{"formula": "Pt4PdMo", "sg": "C2/m, monoclinic", "xc": "r²SCAN", "Mo 4d orbital occupancy per atom": 5.1, "normalized first moment of the occupied Mo 4d projected density of states about EF [eV]": -3.15, "Pd 4d orbital occupancy per atom": 9.2, "normalized first moment of the occupied Pd 4d projected density of states about EF [eV]": -3.29, "Pt 5d orbital occupancy per atom": 8.9, "normalized first moment of the occupied Pt 5d projected density of states about EF [eV]": -3.64}